DFT results

[HISS] O-vacancy defect near the interface of an amorphous Hf0.5Zr0.5O2 film on amorphous SiO2, 3.1 Å into the amorphous SiO2 from interface 1, at a site bonded to 2 Si (remark: one site in one model; a metastable level in HSE06; a nearby site is lower; a lower state of another sort isn't counted; not converged with the cell's size; the same calculation in HSE06 missed its lab check): transition level above valence band of amorphous Hf0.5Zr0.5O2 (+2/+1) = 4.14 eV